| compound | space group | system | method | work function [eV] |
|---|---|---|---|---|
| Ti5Al2CN2 | R-3m | (01-18) surface | DFT (r2SCAN) | 3.26 |
| TaPd12In3 (100) surface | I4/mmm, No. 139 | - | DFT (r2SCAN) | 4.24 |